Simulation summary

Within ωB97M(2)//PBE0-D3(BJ), gaseous RhCl(CO)2 (p = 10 Pa, p(N2) = 100 Pa) (remark: not checked against measurements) is found to have a log10 of the equilibrium fraction of formula units that are monomers (100 °C) of -12.2, a log10 of the equilibrium fraction of formula units that are monomers (200 °C) of -8.1, a log10 of the equilibrium fraction of formula units that are monomers (300 °C) of -5.4 and a log10 of the equilibrium fraction of formula units that are monomers (400 °C) of -3.5.